Computed values

We ran DFT (PBEsol) on the Au cluster of 2 atoms on β-Si3N4(10-10) carrying 4.5 NH2/nm² and 4.5 NH/nm² (most stable configuration found, no reaction with the surface) (remark: the same calculation in r2SCAN+rVV10 missed its lab check; may include a change of the surface itself) and found that its −E_form per atom of the adsorbed cluster, relative to isolated adatoms (positive = stable) is 1.43 eV, its E_(N−1) + E1 − EN (adsorbed clusters and isolated adatom) is 2.85 eV, its energy per atom relative to the bulk metal is 1.09 eV and its average energy per atom needed to remove all atoms of the cluster from the surface to vacuum as free atoms is 2.65 eV.
When a cluster of 4 ruthenium atoms on the otherwise adsorbate-free (110) face of rutile TiO2 (most stable configuration found, no reaction with the surface) is calculated with r²SCAN+rVV10 (remark: this method missed its lab check; the intact adatom is only metastable; depends on the slab's thickness), the −E_form per atom of the adsorbed cluster, relative to isolated adatoms (positive = stable) is 1.48 eV and the E_(N−1) + E1 − EN (adsorbed clusters and isolated adatom) is 2.10 eV.
When Nb cluster with 3 atoms on Ta(110) (most stable configuration found, no reaction with the surface) is calculated with DFT (PBEsol) (remark: the same calculation in r2SCAN+rVV10 missed its lab check), the −E_form per atom of the adsorbed cluster, relative to isolated adatoms (positive = stable) is 0.57 eV, the E_(N−1) + E1 − EN (adsorbed clusters and isolated adatom) is 0.91 eV and the energy per atom relative to the bulk metal is 0.63 eV.
When a 5-atom Co cluster on α-cristobalite SiO2(101) with 2.4 OSiMe3 and 2.4 OH per nm² (lowest form found, unreacted with the surface) is calculated with r²SCAN+rVV10 (remark: this method missed its lab check; may include a change of the surface itself; an atom lies within the surface; rests on an intact structure that is metastable against reacting with the surface), the −E_form per atom of the adsorbed cluster, relative to isolated adatoms (positive = stable) is 1.67 eV, the E_(N−1) + E1 − EN (adsorbed clusters and isolated adatom) is 2.23 eV, the average energy per atom needed to remove all atoms of the cluster from the surface to vacuum as free atoms is 2.47 eV and the energy to split into supported clusters of 3 and 2 atoms is 2.79 eV.
When a 5-atom Sn cluster on Pt(111) (lowest form found, unreacted with the surface) is calculated with RPBE (remark: the same calculation in r2SCAN+rVV10 missed its lab check), the −E_form per atom of the adsorbed cluster, relative to isolated adatoms (positive = stable) is -0.31 eV, the E_(N−1) + E1 − EN (adsorbed clusters and isolated adatom) is -0.49 eV, the average energy per atom needed to remove all atoms of the cluster from the surface to vacuum as free atoms is 4.21 eV and the energy to split into supported clusters of 3 and 2 atoms is -0.72 eV.
We ran RPBE on a 5-atom Bi cluster on bare distorted cubic TaN(100) (most stable configuration found, no reaction with the surface) (remark: the same calculation in r2SCAN+rVV10 missed its lab check; a larger cell may hold a lower, longer shape; a soft, vacancy-free slab, unlike the real crystal) and found that its −E_form per atom of the adsorbed cluster, relative to isolated adatoms (positive = stable) is 0.37 eV and its E_(N−1) + E1 − EN (adsorbed clusters and isolated adatom) is 0.11 eV.
When a 6-atom In cluster on bare TaC(100) (lowest form found, unreacted with the surface) is calculated with r²SCAN+rVV10 (remark: this method missed its lab check; a larger cell may hold a lower, longer shape), the −E_form per atom of the adsorbed cluster, relative to isolated adatoms (positive = stable) is 0.34 eV, the E_(N−1) + E1 − EN (adsorbed clusters and isolated adatom) is 0.35 eV, the average energy per atom needed to remove all atoms of the cluster from the surface to vacuum as free atoms is 2.81 eV, the energy to split into supported clusters of 4 and 2 atoms is 0.03 eV and the energy to split into supported clusters of 3 and 3 atoms is 0.29 eV.
We ran DFT (PBEsol) on In_6/(2×1)-O/W(110) (θ_O = 0.5 ML, O at 3-fold hollow sites) (most stable configuration found, no reaction with the surface) (remark: the same calculation in r2SCAN+rVV10 missed its lab check; a larger cell may hold a lower, longer shape; the flat form isn't level) and found that its −E_form per atom of the adsorbed cluster, relative to isolated adatoms (positive = stable) is 0.02 eV, its E_(N−1) + E1 − EN (adsorbed clusters and isolated adatom) is 0.10 eV, its average energy per atom needed to remove all atoms of the cluster from the surface to vacuum as free atoms is 2.76 eV and its energy to split into supported clusters of 3 and 3 atoms is -0.36 eV.